DFT results

Calculations on the AlGa3N4(010) [wurtzite (11-20)]/Zn2PN3(100) interface with r2SCAN+rVV10 yield a work of separation W_sep of 3.83 J/m², a shortest film–substrate distance of 1.94 Å and a dipole-induced potential shift at the interface of 0.903 eV.

With r2SCAN+rVV10, we obtain for the MgO(100)/InGaP2(100) [zincblende (110)] interface a work of separation W_sep of 0.424 J/m², a shortest film–substrate distance of 2.31 Å and a dipole-induced potential shift at the interface of -1.13 eV.

Calculations on the TiN(100)/Ba2SnO4(001) interface with r2SCAN+rVV10 (remark: this method failed a lab check: work of separation) yield a work of separation W_sep of 0.867 J/m².

Calculations on the WSi2(101)/TiSi2(021) (Cmcm) interface, fit 2 with r2SCAN+rVV10 yield a work of separation W_sep of 2.64 J/m², a shortest film–substrate distance of 2.22 Å and a CPD of 0.252 eV.

Calculations on the AgCl(100)/LaTaO4(100) interface, fit 3 with r2SCAN+rVV10 yield a work of separation W_sep of 0.829 J/m², a shortest film–substrate distance of 2.33 Å and a dipole-induced potential shift at the interface of 0.462 eV.

With r2SCAN+rVV10, we obtain for the SrCl2(111)/Sb2Te3(0001) interface a work of separation W_sep of 0.174 J/m², a shortest film–substrate distance of 3.56 Å and a dipole-induced potential shift at the interface of 0.0859 eV.

With r2SCAN+rVV10, we obtain for the InP(111)A/Bi2Se3(0001) interface, fit 2 a work of separation W_sep of 0.420 J/m², a shortest film–substrate distance of 2.96 Å and a dipole-induced potential shift at the interface of -0.152 eV.

With r2SCAN+rVV10, we obtain for P4/nmm NdOBr(001) on F-43m CdTe(100) a work of separation W_sep of 0.188 J/m², a shortest film–substrate distance of 3.23 Å and a dipole-induced potential shift at the interface of -0.354 eV.